First-principles data

Q: What does HSE12s give for AlCrTaC [No. 187]?
A: The density of states within about 0.2 eV of the Fermi level is 0.267 states/eV per atom, the spin polarisation near the Fermi level is 44.48 % and the largest spin moment on one atom is 2.503 μB.

Task: estimate the DFT (r2SCAN) result for the (0001) facet of Al3Co [No. 194] (d_slab = 15.0 Å).
Answer: density of states within about 0.2 eV of the Fermi level 0.474 states/eV per atom

Task: estimate the hybrid DFT (HSE06) result for NaCl-type NpTe.
Answer: density of states within about 0.2 eV of the Fermi level 1.468 states/eV per atom, spin polarisation near the Fermi level 76.80 % and largest spin moment on one atom 3.873 μB

Q: What does DFT (PBEsol) give for the (100) facet of Pd2PtCo3 [No. 12] (d_slab = 16.4 Å)?
A: The density of states within about 0.2 eV of the Fermi level is 1.120 states/eV per atom, the spin polarisation near the Fermi level is -68.73 % and the largest spin moment on one atom is 1.992 μB.

Q: What does HISS+SOC give for the (010) surface of TaNb3Mo [P-1] (10.3 Å film)?
A: The density of states within about 0.2 eV of the Fermi level is 0.782 states/eV per atom.

Q: What does DFT (r2SCAN) give for the (101) surface of Ta5VMo4 [P4/mmm] (9.4 Å film)?
A: The density of states within about 0.2 eV of the Fermi level is 0.926 states/eV per atom.

Q: What does DFT (PBEsol) give for the (100) facet of GaCo2Y2 [No. 65] (d_slab = 7.4 Å)?
A: The density of states within about 0.2 eV of the Fermi level is 0.973 states/eV per atom, the spin polarisation near the Fermi level is -19.69 % and the largest spin moment on one atom is 0.582 μB.

Q: What does DFT (r2SCAN) give for K4PdAs2 [R-3m]?
A: The density of states within about 0.2 eV of the Fermi level is 0.856 states/eV per atom.